crystal, space group, theory, result
La₂Rh₂Sn₃, #12, DFT-r2SCAN, field gradient Vzz (La) -10.2 ×10²¹ V/m²; field gradient's asymmetry (La) 0.97; quadrupole coupling size (La) 50.8 MHz; highest NQR line (La) 9.78 MHz; field gradient Vzz (Rh) -4.28 ×10²¹ V/m²; field gradient's asymmetry (Rh) 0.66
AgIn₂Ga₂, #127, DFT-r2SCAN, plasma frequency 7.48 eV; rms Fermi velocity 10.8 ×10⁵ m/s; resistivity times mean free path 10.2 ×10⁻¹⁶ Ω m²; lowest plasma frequency 7.00 eV; highest plasma frequency 8.36 eV; resistivity times mean free path along best axis 8.30 ×10⁻¹⁶ Ω m²
ZnPuF₆·3H₂O, #2, r2SCAN+U, nearest neighbours (O–H) 0.97 Å; nearest neighbours (H–F) 1.67 Å; nearest neighbours (Zn–F) 1.99 Å; nearest neighbours (Pu–F) 2.23 Å
LaMgAu4Ga2, R-3m, DFT-r2SCAN, permittivity at 633 nm (ε1) -9.6; permittivity at 633 nm (ε2) 15